Simulation summary

hexagonal BMg₂Pd₆ (No. 186) was studied in r2SCAN meta-GGA, where its density equals 8.84 g/cm³, its E_hull (compound itself excluded from the hull) equals 37 meV/atom, its E_coh per atom equals 4.36 eV/atom and its total DOS at the Fermi energy equals 0.26 per eV per atom.
monoclinic BiCa₂O₆Sc (No. 14) was studied in r2SCAN meta-GGA, where its density equals 5.56 g/cm³, its E_hull (compound itself excluded from the hull) equals -25 meV/atom and its E_coh per atom equals 5.44 eV/atom.
orthorhombic N₂ScTc (No. 62) was studied in r2SCAN meta-GGA, where its density equals 6.81 g/cm³, its E_hull (compound itself excluded from the hull) equals 32 meV/atom, its E_coh per atom equals 6.10 eV/atom and its total DOS at the Fermi energy equals 0.18 per eV per atom.
Within r2SCAN meta-GGA, triclinic O₇Sc₂Si₂ (No. 2) is found to have a density of 3.56 g/cm³, an E_hull (compound itself excluded from the hull) of 77 meV/atom and an E_coh per atom of 6.75 eV/atom. Experimentally, O7Sc2Si2 (thortveitite, C2/m) has a density of 3.3 g/cm³.
Within r2SCAN meta-GGA, Ti4Co7Si4 (Fd-3m) is found to have a density of 6.59 g/cm³, an E_hull (compound itself excluded from the hull) of 46 meV/atom, an E_coh per atom of 5.35 eV/atom and a total DOS at the Fermi energy of 0.38 per eV per atom.
cubic Ca₄O₁₉Sb₆ (No. 197) was studied in r2SCAN meta-GGA, where its density equals 5.02 g/cm³, its E_hull (compound itself excluded from the hull) equals 73 meV/atom and its E_coh per atom equals 4.78 eV/atom.
Within DFT (PBEsol), HfTaMoPb (C2/m) is found to have a density of 13.26 g/cm³, an E_hull (compound itself excluded from the hull) of 80 meV/atom and a total DOS at the Fermi energy of 0.92 per eV per atom.
Within r²SCAN+rVV10, tetragonal F₅Mg₂NaO₂Sr₂ (No. 139) is found to have a density of 4.08 g/cm³, an E_hull (compound itself excluded from the hull) of 162 meV/atom and an E_coh per atom of 5.05 eV/atom.
Within r²SCAN+rVV10, tetragonal As₃CsRh₄Zn (No. 123) is found to have a density of 8.06 g/cm³, an E_hull (compound itself excluded from the hull) of 129 meV/atom, an E_coh per atom of 4.39 eV/atom and a total DOS at the Fermi energy of 0.18 per eV per atom.
Within r2SCAN meta-GGA, Nb2CSe2 (P-3m1) is found to have a density of 6.56 g/cm³, an E_coh per atom of 6.01 eV/atom and a total DOS at the Fermi energy of 0.20 per eV per atom.
Within r2SCAN meta-GGA, hexagonal B₃Os₂ (No. 194) is found to have a density of 14.35 g/cm³, an E_hull (compound itself excluded from the hull) of -9 meV/atom, an E_coh per atom of 7.24 eV/atom and a total DOS at the Fermi energy of 0.16 per eV per atom. In the lab, it shows a density of 14.48 g/cm³ (hexagonal, theoretical density from lattice).
Within r2SCAN meta-GGA, Ti3Rh2AgAu (Cmmm) is found to have a density of 9.80 g/cm³, an E_hull (compound itself excluded from the hull) of 56 meV/atom, an E_coh per atom of 5.01 eV/atom and a total DOS at the Fermi energy of 0.66 per eV per atom.
Mg6V11TcO36 (Cm) was studied in r2SCAN meta-GGA, where its density equals 3.79 g/cm³, its E_hull (compound itself excluded from the hull) equals 32 meV/atom and its E_coh per atom equals 5.74 eV/atom.
triclinic MnNaO₈W₂ (No. 2) was studied in r2SCAN meta-GGA, where its density equals 5.66 g/cm³, its E_hull (compound itself excluded from the hull) equals 25 meV/atom and its E_coh per atom equals 5.84 eV/atom.
tetragonal As₄SbSc₄Y (No. 87) was studied in r2SCAN meta-GGA, where its density equals 5.11 g/cm³, its E_hull (compound itself excluded from the hull) equals 68 meV/atom, its E_coh per atom equals 4.91 eV/atom and its total DOS at the Fermi energy equals 0.11 per eV per atom.
Within r²SCAN+rVV10, monoclinic Bi₈HLu₈Na₁₆Te₃₂ (No. 12) (non-spin-polarized) is found to have a density of 6.25 g/cm³, an E_coh per atom of 3.44 eV/atom and a total DOS at the Fermi energy of 0.161 per eV per atom.
N-Nb2O5 (C2/m) was studied in rev-vdW-DF2, where its density equals 4.43 g/cm³ and its E_hull (compound itself excluded from the hull) equals 16 meV/atom. In the lab, Nb2O5 (phase not stated) shows a density of 4.55 g/cm³.
cubic Ga₃Ni₃Si₄ (No. 229) was studied in r2SCAN meta-GGA, where its density equals 6.12 g/cm³, its E_hull (compound itself excluded from the hull) equals 84 meV/atom, its E_coh per atom equals 4.37 eV/atom and its total DOS at the Fermi energy equals 0.16 per eV per atom.
hexagonal Nb₂PSe₂ (No. 194) was studied in r2SCAN meta-GGA, where its density equals 6.27 g/cm³, its E_hull (compound itself excluded from the hull) equals 21 meV/atom, its E_coh per atom equals 5.29 eV/atom and its total DOS at the Fermi energy equals 0.63 per eV per atom.
Within r²SCAN+rVV10, monoclinic CuInMgTe₃ (No. 8) is found to have a density of 5.22 g/cm³, an E_hull (compound itself excluded from the hull) of 27 meV/atom and an E_coh per atom of 3.22 eV/atom.
Within r²SCAN+U, tetragonal GaO₄V (No. 82) is found to have a density of 2.63 g/cm³ and an E_hull (compound itself excluded from the hull) of 36 meV/atom.
Within r2SCAN meta-GGA, V5O8(PO4)3 (P4/n) is found to have a density of 3.40 g/cm³, an E_hull (compound itself excluded from the hull) of 4 meV/atom and an E_coh per atom of 5.67 eV/atom.
tetragonal Ge₄K₂Ni₄Y (No. 139) was studied in r²SCAN+rVV10, where its density equals 4.82 g/cm³, its E_coh per atom equals 4.21 eV/atom and its total DOS at the Fermi energy equals 0.787 per eV per atom.
Cu4Sn3Sb (P63/mmc) was studied in r²SCAN+rVV10, where its density equals 8.21 g/cm³, its E_hull (compound itself excluded from the hull) equals 9 meV/atom, its E_coh per atom equals 3.72 eV/atom and its total DOS at the Fermi energy equals 0.37 per eV per atom.